cobalt disilicide (Fm-3m), sodium substituting for cobalt, rich limits from the elemental reference phases or the onset of spontaneous vacancy formation, neglecting secondary compound phases by DFT (r2SCAN) (remark: not checked against measurements) => Na impurity formation energy in the Co-rich limit, referenced to bulk Na 4.74 eV, Na impurity formation energy in the Si-rich limit, referenced to bulk Na 3.51 eV
Cl-covered Mo(110) surface (atomic Cl adlayer), lateral cell area: 1.12 nm² by RPBE//rev-vdW-DF2 => average formation energy per adsorbate at a coverage of 0.9 nm⁻², relative to gas-phase Cl₂ -2.54 eV, average formation energy per adsorbate at a coverage of 3.6 nm⁻², relative to gas-phase Cl₂ -2.58 eV, average formation energy per adsorbate at a coverage of 5.3 nm⁻², relative to gas-phase Cl₂ -2.52 eV, average formation energy per adsorbate at a coverage of 7.1 nm⁻², relative to gas-phase Cl₂ -2.41 eV, average formation energy per adsorbate at a coverage of 8.0 nm⁻², relative to gas-phase Cl₂ -2.30 eV, average formation energy per adsorbate at a coverage of 8.9 nm⁻², relative to gas-phase Cl₂ -2.19 eV
transition state of the gas-phase oxidative addition Ru(PhEt) + NH3 → RuH(PhEt)(NH2), triplet path; PhEt: ethylbenzene by ωB97X-D3(BJ) => imaginary-mode wavenumber (magnitude) 1212 cm^-1, Hirshfeld partial charge summed over the first reactant's atoms 0.08 e, Nα − Nβ on the first reactant fragment 1.58
α-cristobalite SiO2(101) with 4.9 single silanols per nm², band of the torsion of OH bonded to Si (one mode per cell) at the reacting site before the step O-MoCl4* + H2O → O-MoCl3(OH)* + HCl (earlier: MoCl5 binds at O-H and loses Cl as HCl), 1.6 nm² cell by rev-vdW-DF2 (remark: not checked against measurements) => IR intensity per cell with the field normal to the surface 0.0 km/mol
AlN, O–vacancy complex (O_N–Va_N), charge 0, atom: N with 4 Al at 1.88 to 1.93 Å, 3.0 Å from the defect by HSE06 ΔSCF on r²SCAN geometries (remark: such values missed their lab check) => N 1s binding energy shift with respect to the pristine bulk 0.00 eV
bare Ru(0001) versus methylated amorphous SiO2 (a model of SiOCH), with 2.8 Si-CH3 and 1.4 OH per nm², initial uptake of tricarbonyl(1,3-cyclohexadiene)ruthenium after the inhibitor 3-hexyne (100 Pa; a layer with a one-molecule gap in each cell wherever it stays), precursor at 10 Pa by transition-state theory on optB88-vdW//r²SCAN+rVV10 (no better than guessing on published processes) (remark: r2SCAN+rVV10 missed its lab check on sticking probabilities; first steps on ideal surfaces, not a film's selectivity; one patch of a glass that a learned potential made; the limits are for a further step that takes 1 s or no time; the slab may have a lower form; this approach missed its lab check on selectivity; uptake on Ru(0001) is rough) => lower bound on log10(r_uptake on Ru(0001) / r_uptake on SiOCH) at 150 °C 4.4, lower bound on log10(r_uptake on Ru(0001) / r_uptake on SiOCH) at 250 °C 3.3, lower bound on log10(r_uptake on Ru(0001) / r_uptake on SiOCH) at 350 °C 2.7, upper limit of the log10 uptake-rate ratio Ru(0001)/SiOCH at 150 °C 5.9, upper limit of the log10 uptake-rate ratio Ru(0001)/SiOCH at 250 °C 5.2, upper limit of the log10 uptake-rate ratio Ru(0001)/SiOCH at 350 °C 4.1
amorphous Si₂N₂O functionalized with NH₂ at 1.7/nm², OH at 3.4/nm² and NH at 3.4/nm², bis(ethylcyclopentadienyl)ruthenium adsorbed, slab cell with a surface area of 1.18 nm² by transition-state theory on r²SCAN+rVV10 (remark: not checked against measurements; one patch of a glass that a learned potential made; the slab has a lower form) => molecular desorption activation energy from the local Arrhenius slope at 250 °C 0.85 eV, log10(ν_des / s⁻¹) for desorption of the intact molecule at 250 °C 17.4, 150 °C rate constant for desorption as the intact molecule, as log10(k/s⁻¹) 7.3, 250 °C rate constant for desorption as the intact molecule, as log10(k/s⁻¹) 9.3, 350 °C rate constant for desorption as the intact molecule, as log10(k/s⁻¹) 10.6, 450 °C rate constant for desorption as the intact molecule, as log10(k/s⁻¹) 11.5
dissociation of adsorbed SiBr₂CH₃ into SiBrCH₃* and Br* on Si-terminated Mo₃Si(110) by harmonic transition-state theory on optB88-vdW//rev-vdW-DF2 (remark: the same calculation in rev-vdW-DF2 missed its lab check on barriers) => log10 of the forward rate constant in s⁻¹ at 200 °C 10.7, log10 of the forward rate constant in s⁻¹ at 300 °C 11.1, log10 of the forward rate constant in s⁻¹ at 400 °C 11.4, log10 of the reverse rate coefficient in s⁻¹ per surface site at 300 °C, for unit coverages of the reacting species 11.2
the reaction SiH* → H* + Si* on Ru(0001) by rev-vdW-DF2 (remark: this method missed its lab check) => ETS − EIS, with the adsorbed reactant as initial state 0.10 eV
(111) surface of silicon with every outermost atom terminated by a single hydrogen atom, etch step (*Si)3Si• + CH2F2(g) → (*Si)3SiF + CH2F(g) (the dangling bond taking F from CH2F2), 1.15 nm² slab model by r²SCAN+rVV10 (remark: not checked against measurements) => adsorption energy ΔE_ads of the unreacted species (more negative = more strongly bound) -0.17 eV, ΣE(isolated products) − ΣE(isolated reactants) -0.67 eV, adsorbed product complex energy with respect to the isolated reactants -0.81 eV, desorption energy of the gas-phase product 0.14 eV
Ge–O bond scission in aqueous Ge(OH)₃-OGe(OH)₃, a molecular model of GeO₂, by H2O with the aid of NH₃, explicit solvation by 3 further H2O, 1 mol dm⁻³ etchant, by an associative mechanism by B3LYP-D4/C-PCM (remark: this method missed its lab check) => ΔG at 25 °C from the lower to the upper of the two points defining the ωB97M-V barrier 16.1 kJ/mol
OH-containing amorphous SiO₂ (OH/Si molar ratio 1/6, cell composition Si₃₆O₇₅H₆), one CH4 molecule, most favorable site in one cell, center to nearest glass atom 3.34 Å before insertion, shortest contact after insertion 2.57 Å for H–H by PBE0-D3(BJ) on r²SCAN+rVV10 geometries (remark: not checked against measurements; the glass is a bond-switching model) => incorporation energy relative to the isolated gas species (negative if bound) -0.37 eV
gas-phase dissociation SiMe(NH2)3 → SiMe(NH2)2 + NH2 by CCSD(T)//ωB97X-D3(BJ) (remark: not checked against measurements) => BDE at 0 K 4.79 eV
an isolated pair of neutral Ar and Ca atoms, lowest electronic state found, spin-unrestricted by scalar-relativistic r²SCAN => total spin squared ⟨S²⟩ at an interatomic distance of 1.8 Å 0.00, total spin squared ⟨S²⟩ at an interatomic distance of 2 Å 0.00, total spin squared ⟨S²⟩ at an interatomic distance of 2.2 Å 0.00, total spin squared ⟨S²⟩ at an interatomic distance of 2.4 Å 0.00, total spin squared ⟨S²⟩ at an interatomic distance of 2.6 Å 0.00, total spin squared ⟨S²⟩ at an interatomic distance of 2.8 Å 0.00
clean RuAl(110), O atom (in O3Ru; bonded to Ru, and to 2 Al and Ru of the surface) of reacted RuO4 (split into O2Ru (on Al and Ru) and 2 × O (on Al and Ru)), θ = 1.00 nm⁻² by PBEsol ΔSCF on r²SCAN+rVV10 geometries (remark: its lab check passed, but had no case like this; other products may be lower) => O 1s BE (vs. EF, one-point calibration to experiment) 530.15 eV
gas-phase reaction Pd(PF3)4 → Pd(PF3)3 + PF3 by a collision-limit estimate on ωB97M(2)//PBE0-D3(BJ) (remark: not checked against measurements) => log10 k∞ (s⁻¹), upper bound, 200 °C 10.8, log10 k∞ (s⁻¹), upper bound, 300 °C 12.6
W(110), with half a layer of O in threefold hollows (2×1), reaction Hf(NMe2)4 → C8H23HfN4* + H* (by C-H scission, on the surface's metal atoms; Hf(NMe2)4 = tetrakis(dimethylamido)hafnium), 1.13 nm² cell by RPBE//r²SCAN+rVV10 (remark: r2SCAN+rVV10 missed its lab check on barriers; the adsorbed molecule has a nearly broken bond) => energy barrier with respect to the adsorbed state 0.23 eV
monoclinic Ga₂O₃, substitutional Cr impurity at the Ga site (Cr_Ga), charge +2, spin 1/2, on the Ga site with 4 O at a mean 1.84 Å, about Cs symmetry, nucleus: Cr with 4 O at 1.67 to 1.71 Å, part of the defect and with the most spin by hybrid DFT (HSE06) => net spin within the atom's Voronoi cell 0.998 electrons, net s-electron spin within the atom's projector augmented-wave sphere 0.021 electrons, integrated p spin density inside the atomic PAW sphere 0.005 electrons, Nd↑ − Nd↓ in the atom's PAW sphere 0.987 electrons
SiI(CH3)3 adsorbed on Cu(111) by optB88-vdW//rev-vdW-DF2 (remark: the same calculation in rev-vdW-DF2 missed its lab check on binding energies) => harmonic Gibbs free energy of adsorption at 10 Pa and 200 °C 0.44 eV, harmonic Gibbs free energy of adsorption at 10 Pa and 300 °C 0.68 eV, harmonic Gibbs free energy of adsorption at 10 Pa and 400 °C 0.92 eV
NiAl (CsCl prototype) with Al replaced by Co at the Σ5 [001](310) STGB, boundary loaded with 3.86 solute atoms per nm² by r²SCAN + Landauer transport (remark: this method missed its lab check on pure metals' clean boundaries; the functionals differ widely on the added resistance; what a magnetic solute adds depends strongly on the functional; may not be converged) => increase in resistance-area product over the clean boundary 0.007 fΩ m², resistance–area product (RA) 0.582 fΩ m², electron reflection coefficient R (mean) 36.8 %, ballistic Landauer conductance per unit area 0.6321 ×10¹⁵ S/m²
InP (F-43m, cubic), [100] tensile test at a constant confining pressure of 4 GPa, other stresses relaxed, stress and strain measured from the hydrostatically compressed state by HSE06 on r²SCAN geometries (remark: not checked against measurements; in r2SCAN an instability sets in before the peak) => tensile σ_ideal (estimated at r2SCAN ε_peak) 23.6 GPa
amorphous HfO2 with 6.7 OH per nm², carrying the product of O-H* + RuCp2 → O-Ru(C5H5)* + CpH, reaction Ru(C5H5)* + H2 → RuH* + CpH, slab cell with a surface area of 1.19 nm² by HSE06-D3(BJ)//r²SCAN+rVV10 (remark: not checked against measurements; a structure isn't fully relaxed; one patch of a glass that a learned potential made; the reference surface relaxed to a lower form) => ΔEr for non-interacting reactants going to non-interacting products 3.49 eV
reaction Ti(NH2)(Cp)* → Ti(NH2)* + (Cp)* on N/Ti-terminated TiN(100) by harmonic transition-state theory on RPBE//rev-vdW-DF2 => log10 of the forward rate constant in s⁻¹ at 200 °C -11.5, log10 of the forward rate constant in s⁻¹ at 300 °C -7.1, log10 of the forward rate constant in s⁻¹ at 400 °C -4.0, log10 of the reverse rate coefficient in s⁻¹ per surface site at 300 °C, for unit coverages of the reacting species 11.1
polar o-phase (Pca21) HfO₂ (001) film with 6 layers of metal ions and vacuum on both sides, polar axis c, 1×2 cell, with 2 × (OH⁻ added on the positive face and H⁺ added on the negative face), doped with 1 Y for Hf and 1 interstitial H per 52 Å² cell, dopants in the middle layers by one-shot HSE06 on r²SCAN+rVV10 orbitals and geometries (remark: not checked against measurements; includes a lasting rearrangement of the host) => solution energy (taking up bixbyite Y2O3 and H2O and giving off monoclinic HfO2) 0.050 eV per Y
beta-Si3N4 (P63/m), Sc on Si's site, net spin 1 μB at charge 0 and 0 μB at charge -1 by hybrid DFT (HSE06) => (0/−) defect level above the top of the valence band 0.58 eV, (0/−) defect level below the bottom of the conduction band 5.18 eV
reaction MoH2Cp2* → MoHCp2* + H* on Si-terminated tetragonal MoSi2(112) precovered with 15.7 Si per nm², lateral cell area: 1.65 nm² by harmonic transition-state theory on r²SCAN+rVV10//rev-vdW-DF2 (remark: the same calculation in rev-vdW-DF2 missed its lab check on clean surfaces' barriers; the barrier may be far too high, as the path may not begin at the reactant's lowest pose; the search may have missed a lower arrangement of the layer; the layer is metastable; may be too fast, as any rise to the separated fragments isn't counted) => log10 of the reactive sticking coefficient at 300 °C 0.0
reaction SiH2CH3* → SiHCH3* + H* on C54-TiSi2(111) by non-spin-polarized r²SCAN+rVV10//rev-vdW-DF2 (remark: the same calculation in rev-vdW-DF2 missed its lab check; these minima needn't be the lowest) => forward activation energy from the local minimum immediately preceding the transition state 0.313 eV, reverse barrier from the local minimum just after the transition state -0.004 eV
4H-SiC(0001), with one H on each top Si atom, after replacing 1.0 H per nm² by F, removal of one surface atom as SiF(g), A = 0.98 nm² per surface cell by HSE06//r²SCAN+rVV10 (remark: not checked against measurements; an upper bound; on the hexagonally stacked one of this polytype's two terraces) => removal energy at the easiest site found, with any ligands taken from the surface 9.63 eV
gas-phase dissociative ionization e⁻ + GaCl(NMe2) → GaCl⁺ + NMe2 + 2 e⁻ by PBE0-D3(BJ)//ωB97X-D3(BJ) (remark: not checked against measurements) => thermochemical reaction threshold ΔE(0 K) 10.63 eV
amorphous HfF₄, reaction HfH2* + 2 F* → Hf vacancy + HfH2F2(g) at a top Hf atom (originally bonded to 6 F), A = 1.39 nm² per surface cell by HSE06-D3(BJ)//r²SCAN+rVV10 (remark: not checked against measurements; one site of one small amorphous model) => ΔE_des of the etch product 3.13 eV
InGaZnO₄ quenched into the amorphous state at 270 K ps⁻¹, O atom (bonded to 1 In, 1 Ga and 2 Zn at 1.86 to 2.22 Å), defect-free, melt-quenched sample 6 by DFT (r2SCAN) (remark: such values missed their lab check; a learned potential made the glass) => ¹⁷O quadrupolar coupling constant C_Q 3.94 MHz, electric field gradient asymmetry parameter 0.51
reaction Al(C2H5)3Cl* + ScCp2* → Sc(C2H5)Cp2* + Al(C2H5)2Cl* on Al/Sc-terminated Al3Sc(111) by harmonic transition-state theory on RPBE//rev-vdW-DF2 (remark: close to its periodic image, so may depend on the cell's size; only an estimate, as no saddle converged) => common logarithm of the rate constant of the forward reaction in s⁻¹ per site, at 200 °C and unit coverages -1.4, common logarithm of the rate constant of the forward reaction in s⁻¹ per site, at 300 °C and unit coverages 0.6, common logarithm of the rate constant of the forward reaction in s⁻¹ per site, at 400 °C and unit coverages 2.0, log10 of the reverse rate coefficient in s⁻¹ per surface site at 300 °C, for unit coverages of the reacting species 1.6